amorphous In-Ga-Zn-O (In:Ga:Zn = 1:3:2), O atom (bonded to 1 In, 1 Ga and 2 Zn at 1.87 to 2.21 Å), defect-free, quenched sample 4
functional: r2SCAN with semicore states
remark: such values missed their lab check; a learned potential made the glass
electric quadrupole coupling constant C_Q of the O-17 nucleus: 2.57 MHz